Simulation summary

DFT (PBEsol) predicts that C1 Ge2 Si5 (Amm2) has a ΔE$_f$ of 0.27 eV per atom. DD-r2SCANH predicts that Li2TlAsI6 (R-3) has a calculated direct gap E$_g$,dir of 3.027 eV. DFT (PBEsol) gives C2 Cr2 Sr1 (I4/mmm) (remark: without LO-TO splitting) a highest optical phonon frequency at Γ of 618 cm-1. DFT (PBEsol) predicts that As3 Ga2 In5 Sb4 (R3m) (remark: without LO-TO splitting) has a highest optical phonon frequency at Γ of 237 cm-1. hybrid DFT (HSE06) predicts that Pt1 Ru1 Sc1 Sn1 (I$\bar{4}$m2) has a mean atomic volume of 16.6 A^3/atom. SevenNet-0 (machine-learned potential) gives Ir3Zn (Pmmm) (remark: without LO-TO splitting) a highest optical phonon frequency at Γ of 172 cm-1. DFT (PBEsol) gives Heusler alloy TiRu$_2$Ge a mean atomic volume of 13.6 A^3/atom. hybrid DFT (HSE06) gives Ga4Ge2TeSe (I-4) a density of 5.157 g/cc, an average nearest-neighbor distance of 2.492 Å, an a of 5.868 Å, a c of 11.80 Å, an average bond length from Te to its 4 closest atoms of 2.718 Å and an average bond length from Se to its 4 closest atoms of 2.598 Å. PET-MAD-S 1.6 (machine-learned potential) gives CaAl2C2 (P-3m1) a mean atomic volume of 13.1 A^3/atom. hybrid DFT (HSE06) predicts that P3 Y2 Zr1 (I4/mmm) has a ΔE$_f$ of -1.72 eV per atom. DFT (PBEsol) predicts that Cr3 V1 (Fm$\bar{3}$m) has a mean atomic volume of 11.5 A^3/atom. hybrid DFT (HSE06) predicts that Bi2 Cl1 In1 Se1 Te3 (Cm) has a calculated energy gap of 1.17 eV.